First-principles data

vdW-DF-cx run on Cu2Al3 in P-3m1, +2% uniaxial strain along [11-20] finished: wavenumber of the lowest-lying optical phonon at the Brillouin zone centre (negative if imaginary) = 105.6 cm-1